DFT results

Q: What does DFT-r2SCAN give for RbAuN4 [I4/mmm]?
A: The net magnetic moment μ is 0.00 μB per atom.

Q: What does DFT-PBEsol give for trigonal H2 N1 Y2 [P-3m1, No. 164]?
A: The net magnetic moment μ is 0.00 μB per atom.

Q: What does DFT-r2SCAN give for cubic K2 Pb2 Se3 [I2_13, No. 199]?
A: The net magnetic moment μ is 0.00 μB per atom.

Task: estimate the r2SCAN+rVV10 result for orthorhombic Cd1 Cs2 Hg5 [Amm2, No. 38].
Answer: net magnetic moment μ 0.00 μB per atom

Task: estimate the DFT-r2SCAN result for cubic H1 La3 Pb1 [Pm-3m, No. 221].
Answer: net magnetic moment μ 0.34 μB per atom

Task: estimate the r2SCAN+D4 result for trigonal Br2 Cl4 Cu3 Ga1 [P31m, No. 157].
Answer: net magnetic moment μ 0.00 μB per atom

Task: estimate the DFT-r2SCAN result for hexagonal Be4 Ni1 Ti1 [P-6m2, No. 187].
Answer: net magnetic moment μ 0.00 μB per atom

Q: What does DFT-r2SCAN give for hexagonal Ga1 La1 Ni4 [P-6m2, No. 187]?
A: The net magnetic moment μ is 0.00 μB per atom.

Task: estimate the r2SCAN+rVV10 result for Pb2ThGe2O8 [R-3m].
Answer: net magnetic moment μ 0.00 μB per atom

Q: What does DFT-r2SCAN give for cubic F6 Ga1 Na1 Tl2 [Fm-3m, No. 225]?
A: The net magnetic moment μ is 0.00 μB per atom.

Task: estimate the r2SCAN+D4 result for (H3O)GeCl3 [R3].
Answer: net magnetic moment μ 0.00 μB per atom

Task: estimate the DFT-r2SCAN result for YZrH6 [Pm-3].
Answer: net magnetic moment μ 0.00 μB per atom

Task: estimate the DFT-r2SCAN result for BaHgPb [P63/mmc].
Answer: net magnetic moment μ 0.00 μB per atom

Task: estimate the r2SCAN+rVV10 result for tetragonal B1 Br4 Na1 [I-42m, No. 121].
Answer: net magnetic moment μ 0.00 μB per atom

Task: estimate the DFT-PBEsol result for tetragonal Ba1 Hf2 N3 [I4/mmm, No. 139].
Answer: net magnetic moment μ 0.00 μB per atom

Q: What does DFT-r2SCAN give for trigonal Ge2 H6 Mg6 Ni1 [P-3m1, No. 164] (remark: the magnetic order is undecided)?
A: The net magnetic moment μ is 0.00 μB per atom.

Task: estimate the DFT-r2SCAN result for cubic Na1 Sn1 [I2_13, No. 199].
Answer: net magnetic moment μ 0.00 μB per atom

Task: estimate the DFT-r2SCAN result for RhAsO4 [I41md].
Answer: net magnetic moment μ 0.00 μB per atom

Q: What does DFT-r2SCAN give for Tl4Nb2O7 [P-3m1]?
A: The net magnetic moment μ is 0.00 μB per atom.

Task: estimate the DFT-r2SCAN result for orthorhombic H6 Pd1 Sr2 [Fmmm, No. 69].
Answer: net magnetic moment μ 0.00 μB per atom

Task: estimate the DFT-r2SCAN result for cubic Ga1 Ge2 Nb12 Te1 [Fm-3, No. 202].
Answer: net magnetic moment μ 0.00 μB per atom

Q: What does DFT-r2SCAN give for tetragonal Cr1 H4 V1 [P4/mmm, No. 123]?
A: The net magnetic moment μ is 0.00 μB per atom.

Q: What does DFT-r2SCAN give for monoclinic Ba1 O5 Te2 [P2/c, No. 13]?
A: The net magnetic moment μ is 0.00 μB per atom.

Task: estimate the DFT-r2SCAN result for double perovskite La2MgTiO6.
Answer: net magnetic moment μ 0.00 μB per atom

Task: estimate the r2SCAN+rVV10 result for NiAs-type CrTe.
Answer: net magnetic moment μ 2.00 μB per atom
When it is measured, the saturation moment per atom is 1.2 μB.

Task: estimate the DFT-PBEsol result for hexagonal Nb1 Se1 [P-6m2, No. 187].
Answer: net magnetic moment μ 0.00 μB per atom

Q: What does DFT-r2SCAN give for Tb4Sb3 [I-43d] (remark: 4f moments left out)?
A: The net magnetic moment μ is 0.00 μB per atom.

Q: What does DFT-r2SCAN give for cubic Au4 Ca1 Na1 [F-43m, No. 216]?
A: The net magnetic moment μ is 0.00 μB per atom.

Q: What does DFT-r2SCAN give for TlSnTeCl [R3m]?
A: The net magnetic moment μ is 0.00 μB per atom.

Q: What does DFT-PBEsol give for hexagonal C2 Ge1 Th3 [P6_3/mmc, No. 194]?
A: The net magnetic moment μ is 0.00 μB per atom.

Q: What does r2SCAN+rVV10 give for spinel Y2CdS4 [Fd-3m]?
A: The net magnetic moment μ is 0.00 μB per atom.

Q: What does DFT-r2SCAN give for cubic Ni3 Si7 [Im-3m, No. 229]?
A: The net magnetic moment μ is 0.00 μB per atom.